DFT results

At the rev-vdW-DF2//r2SCAN+rVV10 level, the reaction Hf(NMe2)4 → HfC8H24N4(H)* (in which the surface's O-H bond parts, with what it took from the surface in brackets; Hf(NMe2)4 = tetrakis(dimethylamido)hafnium) at a full inhibitor layer of 1,2-ethanedithiol (bound by ethanedithiol + OH* → C2H5S2* + H2O; 3.3 per nm²), less one molecule per cell, on non-crystalline HfO2 with 6.7 surface OH groups per square nanometer (1.19 nm² cell) (remark: not checked against measurements; one patch of a glass that a learned potential made) shows an energy of the adsorbed products relative to the separated reactants of -1.61 eV.
At the transition-state theory on r2SCAN+rVV10 level, the reaction C8H18O3P* + H2O → OctPO3H2 + OH* at a full inhibitor layer of octylphosphonic acid (bound by OctPO3H2 → PC8H18O3* + ½ H2; 5.4 per nm²) on bare Cu(111) (1.48 nm² cell, gas at 10 Pa) (remark: this method missed its lab check on layers' densities and losses; a higher saddle may lie on the way; an unconfirmed saddle; includes a rearrangement of the surface; other bonds change too; with estimated vibrations) shows a log10 of the net turnover frequency in s⁻¹ at 150 °C, neglecting competing reactions of -10.0, a log10 of the net turnover frequency in s⁻¹ at 250 °C, neglecting competing reactions of -6.0, a log10 of the net turnover frequency in s⁻¹ at 350 °C, neglecting competing reactions of -3.5 and a log10 of the net turnover frequency in s⁻¹ at 450 °C, neglecting competing reactions of -2.5.
According to transition-state theory on optB88-vdW//r2SCAN+rVV10, the reaction Hf(NMe2)4 → C8H23HfN4* + H* (by C-H scission; Hf(NMe2)4 = tetrakis(dimethylamido)hafnium) at a full inhibitor layer of phenol (bound by phenol → C6H5O* + ½ H2; 2.7 per nm²) on bare W(110) (1.48 nm² cell, gas at 10 Pa) (remark: not checked against measurements; a product has no bond to the surface, and might desorb; assumes that the H is carried off; with estimated vibrations) has a log10 of the net turnover frequency in s⁻¹ at 150 °C, neglecting competing reactions of -1.7, a log10 of the net turnover frequency in s⁻¹ at 250 °C, neglecting competing reactions of -2.6 and a log10 of the net turnover frequency in s⁻¹ at 350 °C, neglecting competing reactions of -3.3.
At the r2SCAN+rVV10 level, the reaction Cl* + MoOCl4 → MoOCl5* (bound by one of its O in the place of that Cl) on α-cristobalite SiO2(101) surface with 4.9 Cl atoms per nm² (1.63 nm² cell) shows a product-state length of the newly formed Mo–Cl bond of 2.33 Å and a product-state length of the newly formed O–Si bond of 1.64 Å.
According to transition-state theory on rev-vdW-DF2//r2SCAN+rVV10, the reaction C3H8ClSi* → CH2* + C2H6ClSi* at a full inhibitor layer of chlorotrimethylsilane (bound by SiMe3Cl → SiC3H8Cl* + ½ H2; 2.5 per nm²) on clean (0001) surface of ruthenium (1.57 nm² cell) (remark: r2SCAN+rVV10 missed its lab check on layers' densities and losses; some of the layer's molecules broke further as it was packed; the products may lie far above their lowest places; with estimated vibrations) has a base-10 logarithm of the reverse rate coefficient in s⁻¹ at 250 °C of 10.1.
At the optB88-vdW//r2SCAN+rVV10 level, MoCl5 adsorbed on a full inhibitor layer of isopropanol (bound by iPrOH → C3H7O* + ½ H2; 5.0 per nm²), less one molecule per cell, on clean TiN(100) (1.78 nm² cell) (remark: not checked against measurements) shows a non-dissociative adsorption energy (negative if bound) of -3.22 eV.